Formula, System, Functional, Remark, Site-projected s spin magnetisation (PAW sphere) [electrons], on-site p spin magnetisation within the PAW radius [electrons]
amorphous In-Ga-Zn oxide (In:Ga:Zn = 2:3:1), "O atom (neighbours Ga at 1.91 Å (which has 3 O), Zn at 1.95 Å (4 O), In at 2.37 Å (5 O), In at 2.38 Å (5 O); 2.19 Å from the defect) at an O vacancy (charge +1; the missing O was bonded to 2 In and 2 Ga; nearest metals Ga at 1.8 Å, Ga at 2.1 Å, In at 2.2 Å, In at 2.5 Å and Zn at 3.3 Å)", DFT-r2SCAN, a learned potential made the glass; this form is never the stable one in HSE06, 0.011, 0.069